{"compound": "A-site-ordered perovskite YMn3Al4O12", "method": "r2SCAN+U", "pressure dependence ∂ν_i/∂P of the highest-frequency vibration [cm-1/GPa]": 4.3, "Gruneisen parameter of the highest phonon mode": 1.42, "minimum mode Grüneisen parameter for frequencies at or above 50 cm-1": 0.65, "bulk modulus [GPa]": 229}
{"compound": "copper(II) arsenate", "space_group": "P-1", "method": "r2SCAN", "pressure dependence ∂ν_i/∂P of the highest-frequency vibration [cm-1/GPa]": 1.3, "Gruneisen parameter of the highest phonon mode": 0.08, "minimum mode Grüneisen parameter for frequencies at or above 50 cm-1": -0.6, "bulk modulus [GPa]": 50}
{"compound": "RhHg2", "space_group": "P4/mmm", "method": "r2SCAN", "pressure dependence ∂ν_i/∂P of the highest-frequency vibration [cm-1/GPa]": 4.7, "Gruneisen parameter of the highest phonon mode": 2.45, "minimum mode Grüneisen parameter for frequencies at or above 50 cm-1": 0.6, "bulk modulus [GPa]": 104}
{"compound": "MnAl2TeO8", "space_group": "Cmmm", "method": "r2SCAN+U", "pressure dependence ∂ν_i/∂P of the highest-frequency vibration [cm-1/GPa]": 5.2, "Gruneisen parameter of the highest phonon mode": 1.34, "minimum mode Grüneisen parameter for frequencies at or above 50 cm-1": -2.5, "bulk modulus [GPa]": 212}
{"compound": "Sc3IrC4", "space_group": "Immm", "method": "r2SCAN", "pressure dependence ∂ν_i/∂P of the highest-frequency vibration [cm-1/GPa]": 3.9, "Gruneisen parameter of the highest phonon mode": 0.70, "minimum mode Grüneisen parameter for frequencies at or above 50 cm-1": 0.53, "bulk modulus [GPa]": 195}
{"compound": "beta-zirconium monosilicide", "space_group": "Cmcm", "method": "r2SCAN", "pressure dependence ∂ν_i/∂P of the highest-frequency vibration [cm-1/GPa]": 5.3, "Gruneisen parameter of the highest phonon mode": 1.96, "minimum mode Grüneisen parameter for frequencies at or above 50 cm-1": 1.41, "bulk modulus [GPa]": 149}
{"compound": "Gd2WO6", "space_group": "P2_12_12_1", "method": "r2SCAN", "pressure dependence ∂ν_i/∂P of the highest-frequency vibration [cm-1/GPa]": 3.8, "Gruneisen parameter of the highest phonon mode": 0.65, "minimum mode Grüneisen parameter for frequencies at or above 50 cm-1": -0.5, "bulk modulus [GPa]": 142}
{"compound": "monoclinic barium bismuthate", "space_group": "C2/m", "observed": "bulk modulus = 157 GPa (high-pressure X-ray diffraction)", "method": "r2SCAN", "pressure dependence ∂ν_i/∂P of the highest-frequency vibration [cm-1/GPa]": 5.9, "Gruneisen parameter of the highest phonon mode": 1.35, "minimum mode Grüneisen parameter for frequencies at or above 50 cm-1": 0.55, "bulk modulus [GPa]": 118}
{"compound": "Ba2SrSc2O6", "space_group": "I4/mmm", "method": "r2SCAN", "pressure dependence ∂ν_i/∂P of the highest-frequency vibration [cm-1/GPa]": 3.6, "Gruneisen parameter of the highest phonon mode": 0.61, "minimum mode Grüneisen parameter for frequencies at or above 50 cm-1": 0.32, "bulk modulus [GPa]": 105}
{"compound": "YAl2Si2", "space_group": "P-3m1", "method": "r2SCAN", "pressure dependence ∂ν_i/∂P of the highest-frequency vibration [cm-1/GPa]": 6.4, "Gruneisen parameter of the highest phonon mode": 1.41, "minimum mode Grüneisen parameter for frequencies at or above 50 cm-1": 1.14, "bulk modulus [GPa]": 84}
{"compound": "zirconium tetrafluoride", "space_group": "P4_2/m", "method": "r2SCAN", "pressure dependence ∂ν_i/∂P of the highest-frequency vibration [cm-1/GPa]": 6.8, "Gruneisen parameter of the highest phonon mode": 1.15, "minimum mode Grüneisen parameter for frequencies at or above 50 cm-1": -1.1, "bulk modulus [GPa]": 106}
{"compound": "chalcopyrite CuAlSe2", "space_group": "I-42d", "observed": "bulk modulus = 84 GPa (chalcopyrite)", "method": "r2SCAN", "pressure dependence ∂ν_i/∂P of the highest-frequency vibration [cm-1/GPa]": 6.0, "Gruneisen parameter of the highest phonon mode": 1.17, "minimum mode Grüneisen parameter for frequencies at or above 50 cm-1": -1.0, "bulk modulus [GPa]": 72}